Computed values

Within r2SCAN, an ordered alloy with Si substituting for 1 of 8 As atoms in gallium arsenide (GaAs) (F-43m, #216) (cell formula Ga8As7Si, SG F-43m, charge 0, shear plane (111), shear direction [11-2], other σij = 0) is found to have a volume change (at 42% shear strain) of -4.5 %.
Within r2SCAN, hexagonal tungsten carbide (WC) (P-6m2, #187) (structure type WC, tensile axis ∥ [0001], other σij = 0) (remark: past the first instability in r2SCAN) is found to have a volume change (at 30% tensile strain) of 19.0 %, a volume change (at 32.5% tensile strain) of 20.4 % and a volume change (at 35% tensile strain) of 21.5 %.
NbN (Fm-3m) (in uniaxial strain normal to (100), lateral lattice held) was studied in r2SCAN (remark: in r2SCAN the structure is unstable, or nearly so, even before it's strained), where its volume change (at 1.2% tensile strain) equals 1.2 %, its volume change (at 3% tensile strain) equals 3.0 %, its volume change (at 6% tensile strain) equals 6.0 %, its volume change (at 9% tensile strain) equals 9.0 %, its volume change (at 12% tensile strain) equals 12.0 % and its volume change (at 15% tensile strain) equals 15.0 %.
Within r2SCAN, cubic silver (Ag) (Fm-3m, #225) (shear plane (111), shear direction [-1-12], remaining stresses zero) (remark: past the first instability in r2SCAN) is found to have a volume change (at 14% shear strain) of 0.9 %, a volume change (at 17.5% shear strain) of 1.4 %, a volume change (at 21% shear strain) of 2.0 %, a volume change (at 24.5% shear strain) of 2.7 %, a volume change (at 28% shear strain) of 3.5 % and a volume change (at 31.5% shear strain) of 4.2 %.
Within r2SCAN, an ordered alloy with Mn on 1 of 16 Cu sites in Cu (Fm-3m) (neutral Cu15Mn cell of symmetry Im-3m, in tension along [110], other stresses relaxed) is found to have a volume change (at 8.1% tensile strain) of 1.5 %, a volume change (at 8.8% tensile strain) of 1.5 % and a volume change (at 10% tensile strain) of 1.4 %.
Within r2SCAN, cubic ruthenium monosilicide (RuSi) (Pm-3m, #221) (under uniaxial tension along [210], all other stress components relaxed) is found to have a volume change (at 1% tensile strain) of 0.4 %, a volume change (at 2.5% tensile strain) of 1.0 % and a volume change (at 5% tensile strain) of 2.3 %.
Within r2SCAN, cubic indium arsenide (InAs) (F-43m, #216) (compressive loading in the [110] direction, uniaxial stress state) (remark: past the first instability in r2SCAN) is found to have a volume change (at 14% compressive strain) of -7.3 %, a volume change (at 16% compressive strain) of -8.4 %, a volume change (at 18% compressive strain) of -8.9 %, a volume change (at 19% compressive strain) of -8.8 % and a volume change (at 20% compressive strain) of -8.2 %.
An ordered alloy with Be substituting for 1 of 16 Ru atoms in ruthenium (Ru) (P6_3/mmc, #194) (cell formula Ru15Be, SG P-6m2, charge 0, tensile axis [0001], other σij = 0) was studied in r2SCAN (remark: run without spin, though a magnetic state lies lower at the highest stress), where its volume change (at 15% tensile strain) equals 8.4 % and its volume change (at 17.5% tensile strain) equals 9.8 %.
GeTe (R3m) (polar rhombohedral structure, in compression along [2-1-10], other stresses relaxed) was studied in r2SCAN, where its volume change (at 12% compressive strain) equals 0.7 %.
Within r2SCAN, ZrN (Fm-3m) (in tension along [111], other stresses relaxed) is found to have a volume change (at 1% tensile strain) of 0.4 %, a volume change (at 2.5% tensile strain) of 1.1 %, a volume change (at 5% tensile strain) of 2.2 %, a volume change (at 7.5% tensile strain) of 3.4 %, a volume change (at 10% tensile strain) of 4.8 % and a volume change (at 12.5% tensile strain) of 6.2 %.
Within r2SCAN, an ordered alloy with Re on 1 of 16 W sites in W (Im-3m) (neutral W15Re cell of symmetry Pm-3m, in tension along [100], other stresses relaxed) is found to have a volume change (at 13.6% tensile strain) of 4.7 %, a volume change (at 15% tensile strain) of 4.8 % and a volume change (at 17.5% tensile strain) of 4.9 %.
Within r2SCAN, tetragonal pentatungsten trisilicide (W5Si3) (I4/mcm, #140) (structure type W5Si3, tensile axis ∥ [100], other σij = 0) is found to have a volume change (at 1% tensile strain) of 0.4 %, a volume change (at 2.5% tensile strain) of 1.1 %, a volume change (at 5% tensile strain) of 2.1 %, a volume change (at 7.5% tensile strain) of 3.1 %, a volume change (at 10% tensile strain) of 4.1 % and a volume change (at 12.5% tensile strain) of 5.2 %.
Within r2SCAN, ZnS (F-43m) (in tension along [110], other stresses relaxed) is found to have a volume change (at 15% tensile strain) of 4.2 %, a volume change (at 17.5% tensile strain) of 4.3 %, a volume change (at 20% tensile strain) of 4.4 %, a volume change (at 22.5% tensile strain) of 4.1 %, a volume change (at 25% tensile strain) of 3.7 % and a volume change (at 27.5% tensile strain) of 3.3 %.
cubic cobalt aluminide (CoAl) (Pm-3m, #221) (compressive loading in the [100] direction, uniaxial stress state) was studied in r2SCAN (remark: run without spin, though a magnetic state lies lower at the highest stress), where its volume change (at 0.8% compressive strain) equals -0.4 %, its volume change (at 2% compressive strain) equals -1.0 %, its volume change (at 4% compressive strain) equals -2.0 % and its volume change (at 6% compressive strain) equals -3.0 %.
Within r2SCAN, TaAl3 (I4/mmm) (D022 structure, in tension along [101], other stresses relaxed) is found to have a volume change (at 1% tensile strain) of 0.7 %, a volume change (at 2.5% tensile strain) of 1.6 %, a volume change (at 5% tensile strain) of 3.3 %, a volume change (at 7.5% tensile strain) of 4.9 %, a volume change (at 10% tensile strain) of 6.5 % and a volume change (at 12.5% tensile strain) of 7.9 %.
hexagonal AlTi2N (P6_3/mmc, #194) (MAX phase, uniaxial tension along [10-10], all other stress components relaxed) was studied in r2SCAN, where its volume change (at 15% tensile strain) equals 8.9 %, its volume change (at 17.5% tensile strain) equals 10.3 %, its volume change (at 20% tensile strain) equals 11.7 %, its volume change (at 22.5% tensile strain) equals 13.1 %, its volume change (at 25% tensile strain) equals 14.6 % and its volume change (at 27.5% tensile strain) equals 15.9 %.
An ordered alloy with N on 1 of 16 Si sites in Si (Fd-3m) (neutral Si15N cell of symmetry R3m, in shear on (111) along [11-2], other stresses relaxed) was studied in r2SCAN (remark: the cell distorts with no load, and only one orientation of that was followed), where its volume change (at 1.4% shear strain) equals 0.0 %, its volume change (at 3.5% shear strain) equals 0.0 %, its volume change (at 7% shear strain) equals -0.1 %, its volume change (at 10.5% shear strain) equals -0.2 %, its volume change (at 12.2% shear strain) equals -0.3 % and its volume change (at 14% shear strain) equals -0.5 %.